We ran r²SCAN with semicore states on an O atom (bonded to 1 In, 1 Ga and 1 Zn at 1.80 to 2.10 Å) in low-density a-InGaZnO4 (ρ = 5.24 g/cm³) (quenched sample no. 2, free of defects) (remark: such values missed their lab check; a learned potential made the glass) and found that its quadrupole coupling C_Q of ¹⁷O is 4.79 MHz.